formula, system, method, remark, result
two-atom system of uncharged N and Mg in free space, "lowest electronic state found, head-on collision, by centre-of-mass energy", scalar-relativistic PBE0, not checked against measurements, distance of closest approach at 1000 eV 0.2883 Å; distance of closest approach at 3000 eV 0.1601 Å
two-atom system of uncharged Mg and Cu in free space, "lowest electronic state found, head-on collision, by centre-of-mass energy", scalar-relativistic PBE0, not checked against measurements, distance of closest approach at 1000 eV 0.4399 Å; distance of closest approach at 3000 eV 0.2908 Å
two-atom system of uncharged O and Ba in free space, "lowest electronic state found, head-on collision, by centre-of-mass energy", scalar-relativistic Hartree-Fock, not checked against measurements, distance of closest approach at 1000 eV 0.4783 Å; distance of closest approach at 3000 eV 0.3123 Å
two-atom system of uncharged Ni and Bi in free space, "lowest electronic state found, head-on collision, by centre-of-mass energy", scalar-relativistic CCSD(T), "not checked against measurements; lacks spin-orbit coupling, which matters here", distance of closest approach at 10 eV 1.627 Å; distance of closest approach at 30 eV 1.407 Å; distance of closest approach at 100 eV 1.147 Å; distance of closest approach at 300 eV 0.909 Å
two-atom system of uncharged Cl and Zr in free space, "lowest electronic state found, head-on collision, by centre-of-mass energy", scalar-relativistic Hartree-Fock, not checked against measurements, distance of closest approach at 1 eV 1.819 Å; distance of closest approach at 3 eV 1.745 Å; distance of closest approach at 10 eV 1.582 Å; distance of closest approach at 30 eV 1.354 Å; distance of closest approach at 100 eV 1.057 Å; distance of closest approach at 300 eV 0.800 Å
two-atom system of uncharged Na and Cl in free space, "lowest electronic state found, head-on collision, by centre-of-mass energy", scalar-relativistic LDA, not checked against measurements, distance of closest approach at 1000 eV 0.3817 Å; distance of closest approach at 3000 eV 0.2333 Å
two-atom system of uncharged Mn and Xe in free space, "lowest electronic state found, head-on collision, by centre-of-mass energy", scalar-relativistic r2SCAN, not checked against measurements, distance of closest approach at 1000 eV 0.620 Å; distance of closest approach at 3000 eV 0.4439 Å
two-atom system of uncharged H and In in free space, "lowest electronic state found, head-on collision, by centre-of-mass energy", scalar-relativistic CCSD(T), not checked against measurements, distance of closest approach at 1000 eV 0.1993 Å; distance of closest approach at 3000 eV 0.1067 Å
isolated system of two neutral chlorine atoms, "lowest electronic state found, head-on collision, by centre-of-mass energy", scalar-relativistic Hartree-Fock, not checked against measurements, distance of closest approach at 1000 eV 0.4408 Å; distance of closest approach at 3000 eV 0.2786 Å
two-atom system of uncharged Ar and La in free space, "lowest electronic state found, head-on collision, by centre-of-mass energy", scalar-relativistic CCSD(T), not checked against measurements, distance of closest approach at 3000 eV 0.4099 Å
two-atom system of uncharged N and Se in free space, "lowest electronic state found, head-on collision, by centre-of-mass energy", scalar-relativistic r2SCAN, not checked against measurements, distance of closest approach at 1 eV 1.312 Å; distance of closest approach at 3 eV 1.267 Å; distance of closest approach at 10 eV 1.167 Å; distance of closest approach at 30 eV 1.022 Å; distance of closest approach at 100 eV 0.812 Å; distance of closest approach at 300 eV 0.591 Å
two-atom system of uncharged Ne and Cu in free space, "lowest electronic state found, head-on collision, by centre-of-mass energy", scalar-relativistic Hartree-Fock, not checked against measurements, distance of closest approach at 1 eV 1.994 Å; distance of closest approach at 3 eV 1.604 Å; distance of closest approach at 10 eV 1.304 Å; distance of closest approach at 30 eV 1.080 Å; distance of closest approach at 100 eV 0.836 Å; distance of closest approach at 300 eV 0.610 Å
isolated system of two neutral thallium atoms, "lowest electronic state found, head-on collision, by centre-of-mass energy", scalar-relativistic r2SCAN, "not checked against measurements; lacks spin-orbit coupling, which matters here", distance of closest approach at 1 eV 2.222 Å; distance of closest approach at 3 eV 2.082 Å; distance of closest approach at 10 eV 1.858 Å; distance of closest approach at 30 eV 1.615 Å; distance of closest approach at 100 eV 1.336 Å
isolated system of two neutral iron atoms, "lowest electronic state found, head-on collision, by centre-of-mass energy", scalar-relativistic CCSD(T), not checked against measurements, distance of closest approach at 10 eV 1.312 Å; distance of closest approach at 30 eV 1.115 Å; distance of closest approach at 100 eV 0.900 Å; distance of closest approach at 300 eV 0.702 Å; distance of closest approach at 1000 eV 0.514 Å; distance of closest approach at 3000 eV 0.3599 Å
two-atom system of uncharged Mo and Tc in free space, "lowest electronic state found, head-on collision, by centre-of-mass energy", scalar-relativistic MP2, not checked against measurements, distance of closest approach at 100 eV 1.104 Å; distance of closest approach at 300 eV 0.902 Å; distance of closest approach at 1000 eV 0.675 Å; distance of closest approach at 3000 eV 0.4784 Å
two-atom system of uncharged Ga and Tc in free space, "lowest electronic state found, head-on collision, by centre-of-mass energy", scalar-relativistic CCSD(T), not checked against measurements, distance of closest approach at 1 eV 1.882 Å; distance of closest approach at 3 eV 1.775 Å; distance of closest approach at 10 eV 1.584 Å; distance of closest approach at 30 eV 1.354 Å; distance of closest approach at 100 eV 1.079 Å; distance of closest approach at 300 eV 0.838 Å
two-atom system of uncharged Ag and Sn in free space, "lowest electronic state found, head-on collision, by centre-of-mass energy", scalar-relativistic LDA, not checked against measurements, distance of closest approach at 1 eV 1.951 Å; distance of closest approach at 3 eV 1.865 Å; distance of closest approach at 10 eV 1.694 Å; distance of closest approach at 30 eV 1.483 Å; distance of closest approach at 100 eV 1.221 Å; distance of closest approach at 300 eV 0.969 Å
two-atom system of uncharged Be and Cd in free space, "lowest electronic state found, head-on collision, by centre-of-mass energy", scalar-relativistic LDA, not checked against measurements, distance of closest approach at 1000 eV 0.3627 Å; distance of closest approach at 3000 eV 0.2256 Å
an isolated pair of neutral Kr and Cd atoms, "lowest electronic state found, head-on collision, by centre-of-mass energy", scalar-relativistic ωB97M-V, not checked against measurements, distance of closest approach at 1000 eV 0.671 Å; distance of closest approach at 3000 eV 0.4734 Å
two-atom system of uncharged As and Br in free space, "lowest electronic state found, head-on collision, by centre-of-mass energy", scalar-relativistic Hartree-Fock, not checked against measurements, distance of closest approach at 1000 eV 0.610 Å; distance of closest approach at 3000 eV 0.4237 Å
an isolated pair of neutral Si and Ca atoms, "lowest electronic state found, head-on collision, by centre-of-mass energy", scalar-relativistic r2SCAN, not checked against measurements, distance of closest approach at 1000 eV 0.4326 Å; distance of closest approach at 3000 eV 0.273 Å
an isolated pair of neutral Na and Ar atoms, "lowest electronic state found, head-on collision, by centre-of-mass energy", scalar-relativistic r2SCAN, not checked against measurements, distance of closest approach at 1 eV 2.122 Å; distance of closest approach at 3 eV 1.825 Å; distance of closest approach at 10 eV 1.510 Å; distance of closest approach at 30 eV 1.204 Å; distance of closest approach at 100 eV 0.841 Å; distance of closest approach at 300 eV 0.604 Å
two-atom system of uncharged Rb and W in free space, "lowest electronic state found, head-on collision, by centre-of-mass energy", scalar-relativistic CCSD(T), "not checked against measurements; lacks spin-orbit coupling, which matters here; less sure, as one determinant describes the pair poorly", distance of closest approach at 1 eV 2.274 Å
two-atom system of uncharged Cu and Ir in free space, "lowest electronic state found, head-on collision, by centre-of-mass energy", scalar-relativistic LDA, not checked against measurements, distance of closest approach at 300 eV 0.868 Å; distance of closest approach at 1000 eV 0.655 Å; distance of closest approach at 3000 eV 0.4818 Å